DFT results

compound  symmetry  system  functional  remark  result
amorphous In-Zn-O with In:Zn = 2:1  -  In atom (bonded to 6 O; 2.85 Å from the defect) at interstitial H (charge +1; as a hydroxyl; nearest metals Zn at 2.4 Å, In at 2.5 Å, Zn at 2.5 Å, In at 2.9 Å and Zn at 3.1 Å)  DFT (r2SCAN)  not checked against measurements; a learned potential made the glass; without the cell's charged background, about 0.2 eV higher per unit of positive charge; with the core hole its sign may differ  initial-state ΔBE(In 1s) vs. the In mean in the defect-free film -0.43 eV; In 1s binding energy shift in the initial-state approximation, relative to the same atom without the defect 0.33 eV
bare p(2×2)-reconstructed Si(100) with tilted dimers  -  reaction H2O → OH* + H* (dissociative adsorption), simulation box cross-sectional area: 1.18 nm2  transition-state theory on HSE06-D3(BJ)//r²SCAN+rVV10  r2SCAN+rVV10 missed its lab check on barriers; the path was followed in a higher electronic state  log10 of the rate constant (s⁻¹) for reaction from the adsorbed state at 100 °C 8.6; log10 of the rate constant (s⁻¹) for reaction from the adsorbed state at 200 °C 9.4; log10 of the rate constant (s⁻¹) for reaction from the adsorbed state at 300 °C 9.9; log10 of the rate constant (s⁻¹) for reaction from the adsorbed state at 400 °C 10.2
amorphous mixed oxide of indium, gallium and zinc in the atomic proportions 3:1:1  -  O atom (bonded to 2 In and 1 Ga at 1.98 to 2.14 Å), quenched sample no. 5, free of defects  HSE06 on r²SCAN geometries  such values missed their lab check; a learned potential made the glass  ¹⁷O C_Q 5.80 MHz
baddeleyite (ZrO₂)  -  Ni incorporated on the Zr sublattice (NiZr), net magnetization 2 μB (q = +2), 1 μB (q = +1), metastable geometry for q = +1  hybrid DFT (HSE06)  the same atoms are lower as another defect; a real capture probably passes through an excited state; the host also self-traps holes; such barriers missed their lab check, and real ones can be far lower  Eb,p (classical, CC diagram, q = +1 before capture) 0.05 eV; Marcus barrier height for hole trapping at the defect with charge +1 0.05 eV
adsorbed PH₃ on α-quartz SiO₂(0001) carrying 9.7 F per square nanometre  -  molecular adsorbate, areal density 0.70 nm⁻²  rev-vdW-DF2//r²SCAN+rVV10  not checked against measurements  Ead (negative values indicate attraction to the surface) -0.16 eV
O_i near the a-Al₂O₃/a-SiO₂ interface  -  amorphous Al₂O₃ layer, 5.5 Å away from interface 2, bonded to 1 oxygen when the charge is +2 and to 2 aluminum when it is -2  TASK  one site in one model; a metastable level in HSE06; the defect moves or rebonds away from this site; not converged with the cell's size; its depth differs with its charge; the same calculation in HSE06 missed its lab check  (-1/-2) charge transition level above the VBM of amorphous Al₂O₃ 1.00 eV
Ni(iPr-amd)2* → Ni(CH₃CH(CH₂)NC(CH₃)NCH(CH₃)CH₃)(iPr-amd)* + H* on Al/Ni-terminated NiAl(110) precovered with 1.8 CH₃CH(CH₂)CH₃ per nm²  -  1.64 nm² cell, iPr-amd: N,N'-diisopropylacetamidinate  rev-vdW-DF2  -  C–H distance in the transition state, breaking bond 1.58 Å; magnitude of the imaginary vibrational wavenumber at the saddle point, slab kept rigid 1049 cm^-1; transition-state net Bader charge of the adsorbate -1.05 e; zero-point vibrational energy correction to the forward reaction barrier -0.16 eV
SiO₂/4H-SiC stack with (0001) and (000-1) interfaces  -  C atom (bonded to 3 Si at 1.78 Å; 2.0 Å from the defect's centre; 3.2 Å into the 4H-SiC from the interface at the C face (000-1) of 4H-SiC) at a Si vacancy (charge -3; spin moment 1 μB; 3.8 Å into the 4H-SiC from the interface at the C face (000-1) of 4H-SiC) in a stack  r²SCAN ΔSCF on HSE06 geometries  atoms' shifts narrowly missed their lab check; one small model of the interface; the mean of any spin-split line  C 1s CLS vs. the mean BE inside defect-free 4H-SiC -3.05 eV
splitting of surface-bound N<sub>2</sub>H<sub>4</sub> into 2 surface-bound NH<sub>2</sub> fragments on iridium(111) with a pre-existing fluorine coverage of 7.8 atoms per nm²  -  1.03 nm² cell  r²SCAN+rVV10//rev-vdW-DF2  not checked against measurements  ΔE_rxn (species adsorbed separately) -0.10 eV
zinc-blende InP  F4̄3m  P–P defect pair (PIn–PIn), charge +2, Cs symmetry, local vibrational mode: the 2nd highest of 12 found about its light atoms, shared by the defect's P and P  DFT (r2SCAN)  the defect has a further local mode, which wasn't calculated; further local modes may be missing; may depend on the cell's size and k-points  fraction of the mode's kinetic energy on one P atom 2.23 Å from the defect P atom 0.03; mode KE fraction on P at 2.29 Å from the defect P (maximum over 2 such atoms) 0.03; E_kin(atom)/E_kin(mode) for P at 2.29 Å from the defect P (smaller ratio of 2 such atoms) 0.02; θ from ⟨111⟩ of the vibrational motion, defect P with the shorter distance to its nearest P 10 deg
VAl3  I4/mmm  D022 structure  DFT (r2SCAN)  -  net Bader atomic charge of Al, site with 8 Al plus 4 V nearest neighbors -0.04 e
hydroxylated (1̄11) face of monoclinic-phase HfO₂ bearing 2.3 terminal and 2.3 bridging OH groups per square nanometer  -  O atom (in H3OSi; bonded to H and Si, and to Hf of the surface) of the adsorbed product of the step O-SiH2(NEt2)* + H2O → O-SiH2(OH)* + HNEt2 (earlier: SiH2(NEt2)2 binds at O-H and loses NEt2 as HNEt2), areal coverage of 0.76 per square nanometer  r²SCAN+rVV10  the product may have lower forms  d(O–H) 0.96 Å; d(O–Si) 1.75 Å; bond length between adsorbate O and surface Hf 2.23 Å; z coordinate relative to the highest non-hydrogen atom of the slab without adsorbate 0.3 Å
O-vacancy defect near the interface between Al₂O₃ and Ge(001)  -  0.6 Å into a-Al₂O₃ from interface 2 (lower Ge(001)/a-Al₂O₃ interface), site bonded to 1 Al and 2 Ge  DFT (r2SCAN)  one site in one model; a metastable level in HSE06; includes a wider rearrangement of the stack; not converged with the cell's size; the same calculation in HSE06 missed its lab check  (-1/-2) charge transition level above the Ge VBM 0.01 eV
Cu interstitial defect in hydrogenated amorphous silicon nitride with excess Si (SiN:H, 13 at.% H)  -  in charge state +1, mean value across supercells  DFT (r2SCAN)  not checked against measurements; the glass is a bond-switching model; a lower path may be missing  barrier to diffuse 10 Å from its lowest-energy site 1.54 eV
HF attack on the germanium model cluster Ge(GeH₃)(OH)F-GeH₃ with Ge–Ge bond rupture in aqueous solution  -  microsolvated by 3 extra waters, 1 mol/L etchant, associative route, not the most favorable path found  ωB97M-V/SMD//B3LYP-D4  this method missed its lab check; ωB97M-V's barriers for Ge and SiGe are far above those from measured etch rates  Gibbs free energy barrier at 25 °C (largest rise from the reactants or any preceding minimum) 142.2 kJ/mol
Mg/Mo co-doped rocksalt AlN with 6.25% Mg and 2.08% Mo on the cation sites  -  fully relaxed, single Al₄₄Mg₃MoN₄₈ SQS  r²SCAN+rVV10  -  cell volume normalised by the number of cation sites 16.72 Å^3